Computed values

zirconium molybdate (ZrMo2O8) in No. 12; r2SCAN+rVV10; electron mass (at 2° from a) 0.66 m_e; electron mass (along b) 1.0 m_e; electron mass (at 2° from the normal to the ab plane) 3.5 m_e
Ba3 Mo1 Na1 O6 in No. 15; r2SCAN+U; Curie temperature 4.2 K; mean field temperature 7.1 K; Curie Weiss temperature 7.1 K; magnon bandwidth 8.7 meV; spin wave stiffness 11 meV Å²; exchange stiffness 0.02 pJ/m
Br2 Fr3 I1 in No. 164; r2SCAN+rVV10; nearest neighbours (Fr–Br) 3.70 Å; nearest neighbours (Fr–I) 3.88 Å
In2 La5 Se2 in No. 64; r2SCAN+rVV10; electrons per atom (filled shells, In 5p) 2.2; band centre from the Fermi level (filled shells, In 5p) -1.32 eV; electrons per atom (filled shells, Se 4p) 4.4; band centre from the Fermi level (filled shells, Se 4p) -4.25 eV